Calculated properties

## AgSbS2 (space group P4mm), (100)-oriented surface, thickness t = 5.5 Å
WC results
E_vac − E_CBM: 4.2 eV

## HgZn2Te3 (space group Cm), Br substituting for Te (site 1 of 6), 1 in 18
DFT (PBEsol) results
theoretical largest spacing between adjacent energy levels near the Fermi level: 0.422 eV
theoretical energy gap between occupied and unoccupied states: 0.000 eV

## NiPtBi2O8 (space group P2/m)
r2SCAN+rVV10 results
DOS within ~0.4 eV of EF: 0.161 states/eV per atom
spin polarization P close to the Fermi level: -4.36 %
largest single-site spin moment (m_max): 1.574 Bohr magnetons

## WFePt2 (space group P4/mmm)
MS-PBEl results
DOS within ~0.2 eV of EF: 0.493 states/eV per atom
average vF: 5.165 10⁵ m/s
spin polarization P close to the Fermi level: -30.00 %
largest single-site spin moment (m_max): 3.158 Bohr magnetons

## Sc3Rh2 (space group P-3m1), (0001)-oriented surface, thickness t = 5.5 Å
r2SCAN+rVV10 results
remark: doubtful: it includes the strain energy of another functional's geometry
E_surf: 1.1 J/m2

## In2Ga4As5Sb (space group C2), neutral Ga vacancy (next to 3 As and 1 Sb), 24-atom host supercell, chemical potentials taken from the elemental phases
SOGGA results
remark: doubtful: it includes the strain energy of another functional's geometry
E_f: 2.3 eV

## YZr3C2S2 (space group P3m1), (11-20)-oriented surface, thickness t = 8.6 Å
DFT (PBEsol) results
electron work function: 3.1 eV

## WNi3Zn2 (space group P4/mmm)
HSE06 hybrid DFT results
theoretical bandgap energy: 0.0 eV

## LaCo4B (space group P6/mmm), Gd-for-La substitution (18-fold site), sublattice concentration 1/6
PBEsol+DMFT results
long-time d-shell moment in the paramagnet (maximum over sites): 1.098 Bohr magnetons
instantaneous d-shell moment (maximum over sites): 1.682 Bohr magnetons

## Co3IrAl2Ga2 (space group Pmmm)
DFT-LDA results
DOS within ~0.4 eV of EF: 0.514 states/eV per atom
largest single-site spin moment (m_max): 0.001 Bohr magnetons

## α-WP2, Cl-for-P substitution (8-fold site), with 8.33% chlorine
DFT (PBEsol) results
DOS within ~0.4 eV of EF: 0.318 states/eV per atom

## Mg2Cd5HgTe8 (space group Cm), Sb-for-Te substitution (site 4 of 6), with 6.25% antimony
DD-r2SCANH results
theoretical energy gap between occupied and unoccupied states: 0.000 eV

## Pt5Pd (space group P4/mmm), neutral Pt vacancy (site 3 of 3), Pt-rich limit, 24-atom supercell
HSE06 hybrid DFT results
remark: doubtful: it includes the strain energy of another functional's geometry
E_f: 0.8 eV

## MgAu8Ga2 (space group P-1), neutral Au vacancy (site 1 of 4), 33-atom host supercell, chemical potentials taken from the elemental phases
HSE06 hybrid DFT results
remark: doubtful: it includes the strain energy of another functional's geometry
E_f: 0.4 eV

## PtTa2S6 (space group C2/m), As-for-S substitution (site 1 of 3), sublattice concentration 1/18
optB88-vdW results
remark: doubtful: it includes the strain energy of another functional's geometry
ΔE_sub: 1.8 eV

## Np2Ni2In (space group P4/mbm)
DFT (PBEsol) results
remark: not the ground state
unit-cell parameter a: 7.020 Å
c-axis lattice parameter: 3.729 Å
ρ: 12.76 g cm⁻³
avg. NN distance rNN: 2.723 Å
minimum nearest-neighbour distance: 2.673 Å

## SrRu2Ge2 (space group Fddd), (010)-oriented surface, thickness t = 7.8 Å
DFT-LDA results
electron work function: 4.3 eV

## YNiZn4 (space group P-6m2), Ga-for-Zn substitution (8-fold site), with 12.5% gallium
DFT-LDA results
DOS within ~0.4 eV of EF: 0.492 states/eV per atom

## Pb2CdSSe2 (space group Imm2), (100)-oriented surface, thickness t = 10.3 Å
HSE06 hybrid DFT results
remark: doubtful
electron work function: 4.5 eV

## BeCdSe2 (space group Pmc21), (110) surface, 13.5 Å film
r2SCAN+D3(BJ)-ATM results
E_surf: 0.4 J/m2

## zinc blende ZnS, Pd-for-Zn substitution, sublattice concentration 1/16
MS0 results
total spin magnetic moment of the cell: 2 Bohr magnetons
largest single-site spin moment (m_max): 0.956 Bohr magnetons

## Li4NpO5 (space group I4/m), neutral O vacancy (next to 4 Li and 2 Np), 30-atom cell
HSE06 hybrid DFT results
theoretical energy gap between occupied and unoccupied states: 1.294 eV
total spin magnetic moment of the cell: 5 Bohr magnetons
largest single-site spin moment (m_max): 2.059 Bohr magnetons

## MgAgZn2 (space group I4/mmm), Au-for-Zn substitution, sublattice concentration 1/16
SOGGA results
remark: doubtful: it includes the strain energy of another functional's geometry
ΔE_sub: -0.9 eV

## Sc2InF7 (space group Cmmm), neutral F vacancy (site 2 of 3), 30-atom supercell
r2SCAN meta-GGA results
total spin magnetic moment of the cell: 1 Bohr magnetons
largest single-site spin moment (m_max): 0.098 Bohr magnetons